{"formula": "pristine Ru(0001) compared with an amorphous Si3N4 surface carrying 4.3 NH2 and 4.3 NH groups per nm²", "case": "initial uptake of bis(2,4-dimethylpentadienyl)ruthenium after the inhibitor bis(dimethylamino)dimethylsilane (100 Pa; a full layer wherever it stays), 10 Pa precursor partial pressure", "xc": "transition-state theory on rev-vdW-DF2//r2SCAN+rVV10 (no better than guessing on published processes)", "remark": "this method missed its lab check on sticking probabilities; first steps on ideal surfaces, not a film's selectivity; one patch of a glass that a learned potential made; the slab has a lower form; this approach missed its lab check on selectivity; uptake on Ru(0001) may be too high", "log10 of the uptake rate ratio of Ru(0001) to Si3N4 at 150 °C": -9.3, "log10 of the uptake rate ratio of Ru(0001) to Si3N4 at 250 °C": -9.1, "log10 of the uptake rate ratio of Ru(0001) to Si3N4 at 350 °C": -8.1}